monoclinic GeNb2O6 (Cc), N_O center, site 4a at 0.06 0.08 0.29 by HSE06 hybrid DFT => (0/+1) thermodynamic transition level above the valence band edge 0.71 eV, (0/+1) thermodynamic transition level below the conduction band edge 1.98 eV, (-1/0) thermodynamic transition level above the valence band edge 0.94 eV, (-1/0) thermodynamic transition level below the conduction band edge 1.75 eV
trigonal Cu2ScGaO4 (P-3m1), Va_O center, site 2d at 1/3 2/3 0.42 by DD-RSH-CAM (remark: further charges may be stable) => (+1/+2) thermodynamic transition level above the valence band edge 0.75 eV, (+1/+2) thermodynamic transition level below the conduction band edge 2.51 eV, (0/+1) thermodynamic transition level above the valence band edge 1.46 eV, (0/+1) thermodynamic transition level below the conduction band edge 1.81 eV
monoclinic CuInW2O8 (C2/c), N_O center, site 8f at 0.14 0.05 0.06 by r2SCAN with HSE06 band edges => (-1/0) thermodynamic transition level above the valence band edge 0.09 eV
orthorhombic LaMg2NbN4 (Pmn2_1), Va_N center, site 4b at 0.22 0.66 0.61 by DD-RSH-CAM (remark: further charges may be stable) => (+2/+3) thermodynamic transition level above the valence band edge 0.20 eV, (+2/+3) thermodynamic transition level below the conduction band edge 3.76 eV, (+1/+2) thermodynamic transition level above the valence band edge 1.22 eV, (+1/+2) thermodynamic transition level below the conduction band edge 2.74 eV, (0/+1) thermodynamic transition level above the valence band edge 3.22 eV, (0/+1) thermodynamic transition level below the conduction band edge 0.74 eV
monoclinic BiTeI (P2_1/m), Va_Te center by r2SCAN+rVV10 with HSE06 band edges (remark: further charges may be stable) => (0/+2) thermodynamic transition level above the valence band edge 0.48 eV, (0/+2) thermodynamic transition level below the conduction band edge 1.25 eV, (-2/0) thermodynamic transition level above the valence band edge 1.25 eV, (-2/0) thermodynamic transition level below the conduction band edge 0.48 eV
tetragonal Ag2MgSnS4 (P-42m), Va_S center by HSE06 hybrid DFT => (0/+2) thermodynamic transition level above the valence band edge 0.47 eV, (0/+2) thermodynamic transition level below the conduction band edge 1.12 eV
monoclinic Cu2Al2Se3S (C2), Al_Cu center by r2SCAN with HSE06 band edges => (0/+2) thermodynamic transition level above the valence band edge 1.65 eV, (0/+2) thermodynamic transition level below the conduction band edge 0.81 eV
CdSO4·H2O (P21/c), interstitial Li by r2SCAN with HSE06 band edges (remark: further charges may be stable) => (0/+1) thermodynamic transition level above the valence band edge 4.47 eV, (0/+1) thermodynamic transition level below the conduction band edge 1.15 eV